formula  space group  system  functional  remark  result
tetragonal BeZnSi2P4  I-4  tellurium substitutional on phosphorus  a hydrogen-like model (on r2SCAN's band mass)  a hydrogen-like estimate  HSE06 donor ionization energy 0.05 eV; depth of the deepest CTL from the closest band edge (HSE06 hybrid functional) 0.05 eV
orthorhombic Cd2ZnTe2Se  Cmc2_1  titanium substitutional on cadmium  the study of a defect in HSE06 (with r2SCAN's lattice and size correction)  -  HSE06 donor ionization energy 0.85 eV; depth of the deepest CTL from the closest band edge (HSE06 hybrid functional) 0.84 eV
orthorhombic NaCa2Cl5  Cmcm  scandium substitutional on sodium  the study of a defect in HSE06 (with r2SCAN+rVV10's lattice and size correction)  -  HSE06 donor ionization energy 0.97 eV; defect acceptor ionization energy EA − EV calculated with HSE06 5.70 eV; depth of the deepest CTL from the closest band edge (HSE06 hybrid functional) 3.24 eV
rhombohedral InGaAsP  R3m  antimony substitutional on gallium  the study of a defect in HSE06 (with r2SCAN+rVV10's lattice and size correction)  -  HSE06 donor ionization energy 0.35 eV; depth of the deepest CTL from the closest band edge (HSE06 hybrid functional) 0.35 eV
In4As3P  Pmm2  Zr on In's site  a hydrogen-like model (on r2SCAN+rVV10's band mass)  a hydrogen-like estimate  HSE06 donor ionization energy 0.00 eV; depth of the deepest CTL from the closest band edge (HSE06 hybrid functional) 0.00 eV
LaAl3O6  C2/c  Br on O's site  the study of a defect in HSE06 (with r2SCAN's lattice and size correction)  -  HSE06 donor ionization energy 0.82 eV; defect acceptor ionization energy EA − EV calculated with HSE06 4.89 eV; depth of the deepest CTL from the closest band edge (HSE06 hybrid functional) 0.82 eV
cubic trimagnesium dinitride  Ia-3  manganese substitutional on magnesium  the study of a defect in HSE06 (with r2SCAN's lattice and size correction)  -  HSE06 donor ionization energy 1.70 eV; depth of the deepest CTL from the closest band edge (HSE06 hybrid functional) 1.04 eV
rock-salt calcia  -  manganese substitutional on calcium  the study of a defect in HSE06 (with r2SCAN's lattice and size correction)  -  HSE06 donor ionization energy 3.41 eV; depth of the deepest CTL from the closest band edge (HSE06 hybrid functional) 1.90 eV
monoclinic Cd2Si(P2O7)2  C2/c  polonium substitutional on cadmium  the study of a defect in HSE06 (with r2SCAN's lattice and size correction)  -  HSE06 donor ionization energy 2.73 eV; defect acceptor ionization energy EA − EV calculated with HSE06 4.61 eV; depth of the deepest CTL from the closest band edge (HSE06 hybrid functional) 2.96 eV
Sc2GeO5  C2/c  Ga on Ge's site  the study of a defect in HSE06 (with r2SCAN's lattice and size correction)  -  HSE06 donor ionization energy 5.36 eV; defect acceptor ionization energy EA − EV calculated with HSE06 1.01 eV; depth of the deepest CTL from the closest band edge (HSE06 hybrid functional) 1.01 eV
orthorhombic-II hafnium dioxide  -  vanadium substitutional on hafnium  the study of a defect in HSE06 (with r2SCAN's lattice and size correction)  -  HSE06 donor ionization energy 3.95 eV; defect acceptor ionization energy EA − EV calculated with HSE06 1.85 eV; depth of the deepest CTL from the closest band edge (HSE06 hybrid functional) 1.85 eV
CdI2-type hafnium(IV) sulfide  -  tantalum substitutional on hafnium  the study of a defect in HSE06 (with r2SCAN+rVV10's lattice and size correction)  -  HSE06 donor ionization energy 0.39 eV; defect acceptor ionization energy EA − EV calculated with HSE06 1.72 eV; depth of the deepest CTL from the closest band edge (HSE06 hybrid functional) 0.39 eV
monoclinic NdSb3Se6  P2_1/m  neodymium vacancy  the study of a defect in HSE06 (with r2SCAN+rVV10's lattice and size correction)  4f levels left out  HSE06 donor ionization energy 1.08 eV; defect acceptor ionization energy EA − EV calculated with HSE06 0.06 eV; depth of the deepest CTL from the closest band edge (HSE06 hybrid functional) 0.36 eV
karrooite (magnesium dititanate)  -  manganese substitutional on magnesium  the study of a defect in HSE06 (in r2SCAN's lattice)  -  HSE06 donor ionization energy 1.89 eV; depth of the deepest CTL from the closest band edge (HSE06 hybrid functional) 1.89 eV
C-type lanthanum(III) oxide  -  fluorine substitutional on oxygen  the study of a defect in HSE06 (with r2SCAN's lattice and size correction)  -  HSE06 donor ionization energy 0.51 eV; depth of the deepest CTL from the closest band edge (HSE06 hybrid functional) 0.51 eV
triclinic Ca4ZrTi3Ge4O20  P-1  antimony substitutional on titanium  the study of a defect in HSE06 (with r2SCAN's lattice and size correction)  -  HSE06 donor ionization energy 0.62 eV; defect acceptor ionization energy EA − EV calculated with HSE06 4.53 eV; depth of the deepest CTL from the closest band edge (HSE06 hybrid functional) 0.62 eV